1T-chromium disulfide
functional: r²SCAN+rVV10
magnetic moment: 0.71 μB/atom